Computed values

## ScPt2Zn3 (space group P6/mmm, no. 191), +0.5% biaxial strain in the (0001) plane
r²SCAN+D3(BJ) results
calculated band gap: 0.0 eV